PbCd2Se3 [C2/c], neutral Se vacancy (site 2 of 2), 36-atom cell, from the pure elements by r2SCAN+SOC (remark: doubtful: it includes the strain energy of another functional's geometry) → defect formation enthalpy ΔHf 2.39 eV